RbCaBrI2 (P21/m)
functional: HISS
electron band mass: 0.35 m₀

AgCo2NiF8, (010) film, about 10 Å thick (on the ordered crystal's own axes)
functional: r2SCAN meta-GGA
remark: not the ground state
maximum site-projected spin moment: 2.934 Bohr magnetons

hexagonal intermetallic RhCo3 (P63/mmc), (0001) slab, 8.1 Å thick layer
functional: MS-PBEl
theoretical band-gap energy: 0.0 eV

tetragonal intermetallic MgTiCuIn (P4mm), (110) slab, 8.5 Å thick layer
functional: r2SCAN meta-GGA
workfunction: 4.1 eV

cubic NaBa4B3N6 (Im-3m), neutral nitrogen interstitial (N_i), simulation box of 28 atoms
functional: r2SCAN+D3(BJ)-ATM
net spin magnetization integrated over the cell: 1 Bohr magnetons
maximum site-projected spin moment: 0.290 Bohr magnetons

monoclinic La2C2N4ClF (Pm)
functional: r2SCAN meta-GGA
GH: 33.87 GPa
polycrystalline Young's modulus (Hill): 89.13 GPa
Poisson's ratio (Voigt–Reuss–Hill average): 0.316
polycrystalline longitudinal sound velocity: 5.298 km/s
vt (polycrystal): 2.749 km/s
Debye characteristic temperature from elastic data: 369.2 K

monoclinic MgCd5S2Se4 (Cm)
functional: DFT (PBEsol)
hole effective mass (harmonic mean over directions): 0.259 m₀

orthorhombic Gd2Te3 (gadolinium sesquitelluride) (Pnma), (100) slab, 11.9 Å thick layer
functional: HISS
magnetization M: 2.8 μ_B/atom

Si3CGe2 (C2221), neutral Si vacancy (next to 1 C), 24-atom cell, from the pure elements
functional: DFT (PBEsol)
defect formation enthalpy ΔHf: 2.2 eV

orthorhombic intermetallic LaZrCu (Cmcm)
functional: DFT (PBEsol)
volume per atom: 22 Å3/atom

hexagonal intermetallic Sc2CuAg3Al6 (P-6m2)
functional: DFT (PBEsol)
N(E) within ~0.4 eV of EF: 0.318 states/eV per atom

ferrous pseudobrookite (FeTi2O5), (001) slab, 15.0 Å thick layer
functional: HSE06 hybrid DFT
surface energy: 1.1 J/m²

orthorhombic MgZnO2 (magnesium zinc oxide) (Pmmn)
functional: rigid-ion Morse (force field)
bulk elastic modulus: 179 GPa

tetragonal Sc2InS4 (scandium indium sulfide) (I41/amd), oxygen atom occupying a sulfur lattice site (O_S), substitution level 1/16
functional: HISS
N(E) within ~0.4 eV of EF: 0.054 states/eV per atom

rhombohedral intermetallic Ta3V3Rh2 (R32), (10-10) slab, 4.0 Å thick layer
functional: r2SCAN meta-GGA
N(E) within ~0.2 eV of EF: 1.004 states/eV per atom

BeCu2SnTe4 (I-4), Ag substituting for Cu (site 1 of 2), 1 in 8
functional: PBE0
remark: doubtful
theoretical largest Eg near the Fermi energy: 1.534 eV